First-principles data

Within HISS, V_O with 2 N substituting for 2 adjacent O, near the amorphous SiO$_{2}$/amorphous InGaZnO$_{4}$ interface (3.3 angstroms inside the InGaZnO$_{4}$ (amorphous) from interface 1) (remark: one site in one model; includes a wider rearrangement of the stack; an unsure charge correction; the same calculation in HSE06 missed its lab check) is found to have an ε(+6/+5) − E$_{VBM}$, a-InGaZnO$_{4}$ of 2.04 eV.